TiTaMo$_2$ [Fm$\bar{3}$m, cubic]
functional: revPBE
mean density of states in a window of roughly ±0.2 eV centred on E$_F$: 1.256 states/eV per atom
mean magnitude of the group velocity on the Fermi surface: 4.744 10⁵ m/s